Computed values

- diamond cubic silicon (space group Fd-3m, #227), C at an interstitial site, charge +1, spin 1/2, about C2v symmetry, nucleus: Si with 4 Si at 2.29 to 2.36 Å, 3.39 Å from the atom with the most spin, mean of 2 alike: PBEsol on HSE06 geometries (remark: another electronic state than HSE06's; the isotropic part lacks core polarization) ²⁹Si Fermi contact term -22.6 MHz, axial component b of the ²⁹Si hyperfine tensor (A∥ = a + 2b) -1.75 MHz